Simulation summary

formula, symmetry, theory, result
AlGaHgSe4, I-4, r2SCANh, theoretical smallest valence-to-conduction band separation at the same k-point 2.11 eV; theoretical band-gap energy (incl. SOC) 1.98 eV; volumetric mass density 5.60 g/cm^3; energy above the convex hull of competing phases 1 meV atom⁻¹
Fe3Si (triiron silicide), Pm-3n, "Meep, on r2SCAN", image contrast of the mask's dense lines 97.4 %; mask's best-focus shift between two pitches 5.8 nm
MgV2O6 (magnesium metavanadate), P-1, r2SCAN+U, K_0 90 GPa
AgCl6Rb2Sc, Fm-3m, r2SCAN, mean atomic volume 28 Å^3/atom